Computed values

We ran r2SCAN + SOC on cubic WO3 and found that its conduction spin splitting coefficient α is 0.00 eV Å.

We ran r2SCAN + SOC on cubic CaTa2O6 (Fm-3m, no. 225) and found that its conduction spin splitting coefficient α is 0.00 eV Å.

When cubic Ca2TiSiO6 (Fm-3m, no. 225) is calculated with r2SCAN + SOC, the conduction spin splitting coefficient α is 0.00 eV Å.

When cubic CoZr6Br15 (Im-3m, no. 229) is calculated with r2SCAN + SOC, the conduction spin splitting coefficient α is 0.00 eV Å.

When cubic Ca6TiO8 (Fm-3m, no. 225) is calculated with r2SCAN + SOC, the conduction spin splitting coefficient α is 0.00 eV Å.

We ran r2SCAN + SOC on cubic Ca3AsBr3 (Pm-3m, no. 221) and found that its conduction spin splitting coefficient α is 0.00 eV Å.

We ran r2SCAN + SOC on cubic SrZrF6 (Fm-3m, no. 225) and found that its conduction spin splitting coefficient α is 0.00 eV Å.